Computed values

aqueous conversion of [VO(C2H5NO2)(OH)2(H2O)2]⁺ (distorted octahedral, singlet, ligand bound by 1 carboxyl O, protonated at amine N) to [VO2(C2H5NO2)(H2O)2]⁺ (trigonal bipyramidal, singlet, ligand bound by 1 carboxyl O, protonated at amine N), balanced by liquid water; ligand, in any protonation state: glycinate
functional: r²SCAN-D4/SMD//B3LYP-D4 with no outer waters
remark: not checked against measurements
ΔG° at 25 °C: 0.0 kJ/mol

aqueous conversion of [Sr(C3H2O4)(H2O)6] (square antiprismatic, singlet, ligand bound by 2 carboxyl O) to [Sr(C3H2O4)(H2O)6] (capped trigonal prismatic, singlet, ligand bound by 1 carboxyl O), ligand, in any protonation state: malonate
functional: ωB97M-V/SMD//B3LYP-D4 with no outer waters
remark: not checked against measurements
ΔG° at 25 °C: 9.1 kJ/mol

aqueous conversion of [Sn(C2H8N2)(H2O)2]²⁺ (distorted seesaw, singlet, ligand bound by 2 amine N) to [Sn(C2H9N2)(OH)(H2O)2]²⁺ (seesaw, singlet, ligand bound by 1 amine N, protonated at amine N), balanced by liquid water; ligand, in any protonation state: ethylenediamine
functional: LC-ωPBE-D3(BJ)/SMD//B3LYP-D4 with no outer waters
remark: not checked against measurements
ΔG° at 25 °C: 15.2 kJ/mol

aqueous conversion of [WO2(C6H5O)(OH)(H2O)2] (distorted octahedral, singlet, ligand bound by 1 phenolic O) to [WO2(C6H5O)(OH)(H2O)] (trigonal bipyramidal, singlet, ligand bound by 1 phenolic O), balanced by liquid water; ligand, in any protonation state: phenolate
functional: PBE0-D3(BJ)/SMD//B3LYP-D4 with no outer waters
remark: not checked against measurements
ΔG° at 25 °C: 0.8 kJ/mol

the aqueous conversion of [Sb(C2H4NO2)(OH)2(H2O)] (roughly square pyramidal, singlet, ligand bound by 1 amine N and 1 carboxyl O) to [Sb(C2H4NO2)(OH)2] (seesaw, singlet, ligand bound by 1 amine N and 1 carboxyl O), balanced by liquid water; ligand, in any protonation state: glycinate
functional: ωB97M-V/SMD//B3LYP-D4 with no outer waters
remark: not checked against measurements
ΔG° at 25 °C: -9.8 kJ/mol

aqueous conversion of [In(OH)2(H2O)4]⁺ (octahedral, singlet) to [In(OH)2(H2O)5]⁺ (pentagonal bipyramidal, singlet), liquid water as the balancing species
functional: LC-ωPBE-D3(BJ)/SMD//B3LYP-D4 with no outer waters
remark: not checked against measurements
ΔG° at 25 °C: 20.3 kJ/mol

the aqueous conversion of [NbO(NO3)(OH)2(H2O)2] (distorted octahedral, singlet, ligand bound by 1 O) to [NbO(NO3)(OH)2(H2O)2] (pentagonal bipyramidal, singlet, ligand bound by 2 O), ligand, in any protonation state: nitrate
functional: r²SCAN-D4/SMD//B3LYP-D4 with no outer waters
remark: not checked against measurements
ΔG° at 25 °C: 9.9 kJ/mol

aqueous conversion of [Ni(OH)2(H2O)4]⁺ (octahedral, doublet) to [Ni(OH)2(H2O)3]⁺ (square pyramidal, doublet), liquid water as the balancing species
functional: ωB97M-V/SMD//B3LYP-D4 with no outer waters
remark: not checked against measurements
ΔG° at 25 °C: 16.4 kJ/mol

aqueous conversion of [Hf(C6H4O2)(OH)4]²⁻ (octahedral, singlet, ligand bound by 2 phenolic O) to [Hf(C6H5O2)(OH)5]²⁻ (octahedral, singlet, ligand bound by 1 phenolic O, protonated at phenolic O), balanced by liquid water; ligand, in any protonation state: catecholate
functional: LC-ωPBE-D3(BJ)/SMD//B3LYP-D4 with no outer waters
remark: not checked against measurements
ΔG° at 25 °C: 28.0 kJ/mol

aqueous conversion of [Ru(C3H2O4)(H2O)4] (octahedral, singlet, ligand bound by 2 carboxyl O) to [Ru(C3H2O4)(H2O)5] (octahedral, singlet, ligand bound by 1 carboxyl O), balanced by liquid water; ligand, in any protonation state: malonate
functional: ωB97M-V/SMD//B3LYP-D4 with 12 explicit outer waters and a learned potential's vibrations
remark: not checked against measurements; unsure by about 10 kJ/mol
ΔG° at 25 °C: 14.0 kJ/mol

the aqueous conversion of [RuO3(OH)2]²⁻ (trigonal bipyramidal, triplet) to [RuO3(OH)2]²⁻ (trigonal bipyramidal, singlet)
functional: r²SCAN-D4/SMD//B3LYP-D4 with no outer waters
remark: not checked against measurements
ΔG° at 25 °C: 63.6 kJ/mol

aqueous conversion of [Co(C2H5O7P2)(H2O)4]⁻ (octahedral, quartet, ligand bound by 2 phosphoryl O, protonated at alcohol O and phosphoryl O) to [Co(C2H5O7P2)(H2O)3]⁻ (octahedral, quartet, ligand bound by 3 phosphoryl O, protonated at alcohol O and phosphoryl O), balanced by liquid water; ligand, in any protonation state: 1-hydroxyethane-1,1-diphosphonate
functional: r²SCAN-D4/SMD//B3LYP-D4 with no outer waters
remark: not checked against measurements
ΔG° at 25 °C: 11.0 kJ/mol